DFT results

Compound & Symmetry & System & Theory & Lowest q = 0 optical phonon frequency ν$_{opt}$ (minus sign if imaginary) [cm^-1] \\
\hline
wurtzite CdSe & P63mc & +2% biaxial strain in the (10-10) plane, other dimensions held & GGA-PBEsol & 36.76 \\